First-principles data

[RPBE on r2SCAN geometries] W at an Ru site in a-Ru₅₀Zr₅₀, mean value over the sites sampled (remark: not checked against measurements; a learned potential made the glass): substitution energy (against bulk W and bulk Ru) = 1.29 eV
[PBEsol on r2SCAN geometries] Mo at an W site in a-WN, mean value over the sites sampled (remark: not checked against measurements; a learned potential made the glass): substitution energy (against bulk Mo and bulk W) = -0.34 eV
[r2SCAN+rVV10 on rescaled rev-vdW-DF2 geometries] Si-terminated C54-TiSi₂(111) with one Ti atom 1.8 Å below the surface replaced by Rh, lattice constants ordered a < b < c (remark: the same calculation in rev-vdW-DF2 missed its lab check on pure metals; the clean surface is partly reconstructed): substitution energy (Rh taken from solid Rh, Ti returned to solid Ti) = 0.71 eV, segregation energy (from the like site 4.7 Å deep, negative if this site is favored) = -0.16 eV
[rev-vdW-DF2] In in place of one Sc atom 4.9 Å below the Al/Sc-terminated Al3Sc(111) surface (remark: this method missed its lab check on pure metals): substitution energy (In taken from gaseous InH3 minus 3/2 H2, Sc returned to solid Sc) = 1.34 eV